Computed values

Q: What does DD-RSH-CAM with spin-orbit coupling give for orthorhombic CaSr2P2 (Pnma)?
A: The calculated excess of the least direct gap over the band gap by DD-RSH-CAM is 0.00 eV.

Q: What does r2SCAN meta-GGA give for tetragonal WZr15O32 (I-42m)?
A: The shear modulus is 73 GPa and the Young's modulus is 194 GPa.

Task: estimate the r2SCAN meta-GGA result for orthorhombic Pt2Hf (Cmcm).
Answer: volume 17.2 Å³ per atom

Q: What does r2SCAN+rVV10 give for a (112)-oriented surface of tetragonal InZr2Sc (P4/mmm)?
A: The surface energy is 1.85 J/m².

Task: estimate the HSE06+D3 result for tetragonal ZnCd2Hg2Te5 (I-4m2).
Answer: calculated least direct gap 0.98 eV, calculated band gap with spin-orbit coupling 0.69 eV, density 6.84 g/cm³ and energy above competing phases 8 meV/atom

Q: What does the study of a defect in HSE06 (with r2SCAN's lattice and size correction) give for the H_i defect in lithium niobite (LiNbO2)?
A: The defect's acceptor level by HSE06, above the valence-band top is 1.96 eV, the defect's deepest level by HSE06, from the nearer band edge is 0.81 eV, the interstitial hydrogen's donor level below the conduction-band bottom, by HSE06 is 0.81 eV and the formation energy of interstitial H⁺ at the valence-band top, from H2 gas, by HSE06 is 1.80 eV.

Task: estimate the r2SCAN meta-GGA result for triclinic Mg2Y13 (P-1).
Answer: energy of formation 0.03 eV per atom

Task: estimate the r2SCAN meta-GGA result for tetragonal BeZn3Te4 (I-42m).
Answer: energy of formation -0.54 eV per atom

Task: estimate the r2SCAN meta-GGA result for rhombohedral AlMg3La4 (R-3m).
Answer: shear modulus 23 GPa and Young's modulus 57 GPa

Q: What does r2SCAN meta-GGA give for a single palladium impurity atom in orthorhombic Mo4N3 (Imm2)?
A: The heat of solution of Pd is 1.54 eV, the heat of solution of Pd at saturation is 1.71 eV and the change of volume by one atom of Pd is 1.4 Å³.

Task: estimate the r2SCAN meta-GGA result for a (10-17)-oriented surface of rhombohedral MoW4Ta2 (R-3m).
Answer: surface energy 3.29 J/m²

Task: estimate the r2SCAN+rVV10 result for rhombohedral BiSbTe3 (R3m).
Answer: volume 34.0 Å³ per atom

Task: estimate the r2SCAN meta-GGA result for tetragonal CuPt2Fe (I4/mmm).
Answer: largest atomic moment 3.45 μB, magnetisation 0.86 T, size of the spin polarisation at Fermi level 30 % and lead of parallel spins over the best other order 108 meV per magnetic atom

Task: estimate the r2SCAN+rVV10 result for tetragonal ZnHg2CaTe4 (I-4).
Answer: volume 35.0 Å³ per atom

Task: estimate the r2SCAN meta-GGA result for a (011)-oriented surface of orthorhombic PdLu3 (Pnma).
Answer: surface energy 1.25 J/m²

Q: What does r2SCAN meta-GGA give for a (10-10)-oriented surface of Ti2SiC MAX phase (slab: large)?
A: The adsorption energy of H by r2SCAN is -0.116 eV.